Simulation summary

Formula  Symmetry  Case  Method  Remark  Result
Rb4CuPBr3  P-6m2  at 0.5 GPa  RPBE  -  density of states N(E) averaged over approximately EF ± 0.2 eV 0.251 states/eV per atom; largest local spin magnetic moment μ_spin 0.000 μ_B
RuNiSi4  R-3m  at 12 GPa  PBEsol  -  density of states N(E) averaged over approximately EF ± 0.2 eV 0.315 states/eV per atom
β-Nb2N  P-31m  -  PBE  -  density of states N(E) averaged over approximately EF ± 0.2 eV 0.406 states/eV per atom
Mg4CuSe5  I4/mmm  +1.5% biaxial strain in the (001) plane  r²SCAN  -  density of states N(E) averaged over approximately EF ± 0.2 eV 0.321 states/eV per atom
BiRuLa2O6  R3  at 10 GPa  vdW-DF-C09  -  density of states N(E) averaged over approximately EF ± 0.2 eV 0.344 states/eV per atom; degree of spin polarisation around EF -85.52 %; largest local spin magnetic moment μ_spin 0.709 μ_B
HfZr4N5  I4/m  -  PBE  -  density of states N(E) averaged over approximately EF ± 0.2 eV 0.349 states/eV per atom
CaF2-type PtGa2  -  -  rev-vdW-DF2  -  density of states N(E) averaged over approximately EF ± 0.2 eV 0.434 states/eV per atom; average vF 9.431 10⁵ m/s
Cu6AlGe  Pmm2  -1% biaxial strain in the (100) plane  PBE+D3  -  density of states N(E) averaged over approximately EF ± 0.2 eV 0.265 states/eV per atom
ScMn2Sb2  P-3m1  -1.2% biaxial strain in the (0001) plane  AM05  -  density of states N(E) averaged over approximately EF ± 0.2 eV 0.834 states/eV per atom; largest local spin magnetic moment μ_spin 3.327 μ_B
LiInAsCl  P-6m2  on the lattice of LiInPCl  PBEsol  -  density of states N(E) averaged over approximately EF ± 0.2 eV 0.908 states/eV per atom; average vF 2.366 10⁵ m/s
Sr2GaAl2Ge  Pmm2  -0.75% biaxial strain in the (100) plane  PBE  -  density of states N(E) averaged over approximately EF ± 0.2 eV 0.354 states/eV per atom
BaFe2PbO6  P4/mmm  -0.8% biaxial strain in the (001) plane  PBE  doubtful  density of states N(E) averaged over approximately EF ± 0.2 eV 0.232 states/eV per atom; degree of spin polarisation around EF -13.92 %; E_strained − E_unstrained 1.213 meV atom⁻¹
TiNbNi4  F-43m  -  PBEsol  doubtful  density of states N(E) averaged over approximately EF ± 0.2 eV 1.563 states/eV per atom
ZnB4Ge  Pmmm  at 3 GPa  r²SCAN  -  density of states N(E) averaged over approximately EF ± 0.2 eV 0.193 states/eV per atom
TaRuCo2  P4/mmm  -  RPBE  -  density of states N(E) averaged over approximately EF ± 0.2 eV 1.066 states/eV per atom; average vF 3.099 10⁵ m/s
RhCo  R-3m  at 1.5 GPa  rSCAN  -  density of states N(E) averaged over approximately EF ± 0.2 eV 1.054 states/eV per atom; average vF 4.161 10⁵ m/s; degree of spin polarisation around EF -61.47 %; largest local spin magnetic moment μ_spin 2.100 μ_B
Ge3S2Se2Te2  C2/m  -  rev-vdW-DF2  -  density of states N(E) averaged over approximately EF ± 0.2 eV 0.445 states/eV per atom
CaInAs  P63/mmc  on the lattice of CaAgAs  r²SCAN  doubtful  density of states N(E) averaged over approximately EF ± 0.2 eV 0.449 states/eV per atom
Ni2Zn2SbAs  P4mm  -  PBEsol  -  density of states N(E) averaged over approximately EF ± 0.2 eV 0.408 states/eV per atom
Sn2V2Te5  P-3m1  on the lattice of Ge2V2Te5  rVV10  -  density of states N(E) averaged over approximately EF ± 0.2 eV 0.755 states/eV per atom; degree of spin polarisation around EF 91.02 %; largest local spin magnetic moment μ_spin 2.028 μ_B
tantalum arsenide  P-6m2  -  r²SCAN  -  density of states N(E) averaged over approximately EF ± 0.2 eV 0.133 states/eV per atom
Ru2Pt  P-3m1  on the lattice of Ru2Co  RPBE  -  density of states N(E) averaged over approximately EF ± 0.2 eV 0.917 states/eV per atom; average vF 5.668 10⁵ m/s
TaReSe3Te  P3m1  -  rev-vdW-DF2  -  density of states N(E) averaged over approximately EF ± 0.2 eV 0.855 states/eV per atom
ordered TiCl1.5I1.5  Amm2  -  rev-vdW-DF2  doubtful  density of states N(E) averaged over approximately EF ± 0.2 eV 0.550 states/eV per atom; degree of spin polarisation around EF 36.14 %